DFT results

compound, system, theory, remark, result
polar orthorhombic (Pca21) Hf0.5Zr0.5O2 with Ti on 6.25% of the cation sites, "(111)-oriented film at +2% biaxial strain, single Hf15Zr15Ti2O64 special quasirandom structure", r²SCAN+rVV10, -, effective coordination number of Ti 5.5; mean bond length of Ti 1.985 Å; effective coordination number of Hf 6.5; mean bond length of Hf 2.133 Å; effective coordination number of Zr 6.6; mean bond length of Zr 2.149 Å
tetragonal P42/nmc HfO2 with Ti substituting 6.25% of the cations, "lattice-matched to the polar phase's (001) plane under 0% biaxial strain, own minimum-energy orientation, cation disorder from a single Hf30Ti2O64 SQS", r²SCAN+rVV10, "the tetragonal cell is distorted, and is tetragonal only on average", effective coordination number of Ti 4.9; mean bond length of Ti 1.924 Å; effective coordination number of Hf 6.4; mean bond length of Hf 2.122 Å; effective coordination number of O 3.2; mean bond length of O 2.107 Å
Ruddlesden-Popper Sr2TiO4, "(001) film at +3% biaxial strain, space group Fmm2", r²SCAN+rVV10, not checked against measurements; functionals give different space groups, effective coordination number of Ti 5.8; largest displacement of Ti from its ideal site 0.11 Å; largest displacement of O from its ideal site 0.05 Å
tetragonal P42/nmc ZrO2 with Ti substituting 6.25% of the cations, "lattice-matched to the polar phase's (111) plane under -1% biaxial strain, own minimum-energy orientation, cation disorder from a single Zr30Ti2O64 SQS", r²SCAN+rVV10, -, effective coordination number of Ti 4.3; mean bond length of Ti 1.891 Å; effective coordination number of Zr 6.5; mean bond length of Zr 2.144 Å; effective coordination number of O 3.2; mean bond length of O 2.125 Å
"wurtzite Al0.67Sc0.33N alloyed with Zn and Ti at 2.08% and 2.08% of the cation sites, respectively", "unstressed, disorder represented by a single Al30Sc16TiZnN48 quasirandom cell", r²SCAN+rVV10, -, effective coordination number of Ti 4.0; mean bond length of Ti 1.947 Å; effective coordination number of N 3.8; mean bond length of N 1.948 Å
Ruddlesden-Popper Sr4Ti3O10, "(001) film at +3% biaxial strain, space group Aea2", r²SCAN+rVV10, not checked against measurements; the Ruddlesden-Popper cell can't hold tilts that may lower it, effective coordination number of Ti 5.4; largest displacement of Ti from its ideal site 0.18 Å; largest displacement of O from its ideal site 0.13 Å
"wurtzite Al0.67Sc0.33N alloyed with Mg and Ti at 2.08% and 2.08% of the cation sites, respectively", "unstressed, disorder represented by a single Al30Sc16TiMgN48 quasirandom cell", r²SCAN+rVV10, -, effective coordination number of Ti 4.0; mean bond length of Ti 1.948 Å; effective coordination number of N 3.8; mean bond length of N 1.949 Å
perovskite SrTiO3 with 1 Sc substituting for Ti and 1 H interstitial per 4 formula units, "lowest-energy config. found, stress σ = 0, s.g. P1", r²SCAN+rVV10, not checked against measurements, effective coordination number of Ti 5.6; largest displacement of Ti from its ideal site 0.20 Å; mean bond length of Sc 2.096 Å; shortest bond of Sc 2.058 Å; effective coordination number of Sc 6; largest displacement of Sc from its ideal site 0.07 Å
a (001) superlattice of rutile TiO2 and ZrO2, "1 and 1 cation planes in turn, stress-free, space group Cmc21", r²SCAN+rVV10, not checked against measurements, effective coordination number of Ti 4.9; largest displacement of Ti from its ideal site 0.24 Å; largest displacement of O from its ideal site 0.08 Å
8-formula-unit SrTiO3 perovskite supercell with 1 Sc substituted for Ti and 1 F for O, "energetically most favorable arrangement found, stress-free monoclinic cell (Cm)", r²SCAN+rVV10, not checked against measurements, effective coordination number of Ti 5.8; largest displacement of Ti from its ideal site 0.16 Å; mean bond length of Sc 2.040 Å; shortest bond of Sc 2.011 Å; effective coordination number of Sc 6; largest displacement of Sc from its ideal site 0.05 Å
(001)-oriented TiO2/HfO2 superlattice in the rutile structure, "1 and 1 cation planes in turn, stress-free, space group Cmm2", r²SCAN+rVV10, not checked against measurements, effective coordination number of Ti 5.1; largest displacement of Ti from its ideal site 0.21 Å; largest displacement of O from its ideal site 0.07 Å
P21/c HfO2 with 6.25% of the cations replaced by Ti, "unstressed, disorder represented by a single Hf30Ti2O64 quasirandom cell", r²SCAN+rVV10, -, effective coordination number of Ti 5.8; mean bond length of Ti 2.012 Å; effective coordination number of Hf 6.7; mean bond length of Hf 2.124 Å; effective coordination number of O 3.4; mean bond length of O 2.117 Å
Zr-doped anatase TiO2 (4 Zr replacing Ti per 8 f.u.), "single SQS, zero stress, space group P21", r²SCAN+rVV10, not checked against measurements, effective coordination number of Ti 5.8; largest displacement of Ti from its ideal site 0.12 Å; largest displacement of O from its ideal site 0.22 Å
"(Al, F) co-doped rutile TiO2 with 1 Al replacing Ti and 1 F replacing O in 8 formula units", "lowest-energy arrangement considered, -2% biaxial epitaxial strain, (001) film, space group Cm, No. 8", r²SCAN+rVV10, not checked against measurements, effective coordination number of Ti 5.8; largest displacement of Ti from its ideal site 0.19 Å; largest displacement of O from its ideal site 0.07 Å; largest displacement of F from its ideal site 0.09 Å
rutile-type TiO2 with 1 substitutional Al on the Ti sublattice and 1 interstitial H per 8-formula-unit cell, "most energetically favorable configuration examined, (110) film epitaxially constrained to the SnO2 lattice, symmetry P1", r²SCAN+rVV10, not checked against measurements, effective coordination number of Ti 4.6; largest displacement of Ti from its ideal site 0.38 Å; largest displacement of O from its ideal site 0.34 Å; mean bond length of H 0.984 Å; shortest bond of H 0.984 Å; effective coordination number of H 1
t-phase (P42/nmc) Hf0.5Zr0.5O2 with Y and Ti dopants on 6.25% and 3.12% of the cation sites and compensating vacancies on 1.56% of the O sublattice, "unstressed, disorder represented by a single Zr15Hf14Y2TiO63 quasirandom cell", r²SCAN+rVV10, -, effective coordination number of Ti 4.2; mean bond length of Ti 1.883 Å; effective coordination number of O 3.3; mean bond length of O 2.145 Å